Pb3Se2I2 (C2/m) / DFT (r2SCAN) / electron effective mass: 0.37 electron masses
ordered Na0.5Li0.5ScS2 (P3m1), 3/3 superlattice / AM05 / electron effective mass: 0.86 electron masses
CsRbBr2Cl4 (R-3m), 1 + 1 superlattice / DFT (r2SCAN) / electron effective mass: 1.17 electron masses